Simulation summary

| Formula | Case | Functional | Lowest Wiberg bond index (WBI) among the In–carboxyl O bonds | Greatest Wiberg BO of any In–O(carboxy) bond | Lowest In–N_amine Wiberg bond index | Highest Wiberg bond order from In to the ligand's amine N |
|---|---|---|---|---|---|---|
| [In(C2H4NO2)3] (solvent: water) | distorted octahedral, singlet, ligand bound by 3 amine N and 3 carboxyl O; ligand, in any protonation state: glycinate | ωB97M-V/SMD//B3LYP-D4 with no outer waters | 0.35 | 0.36 | 0.34 | 0.35 |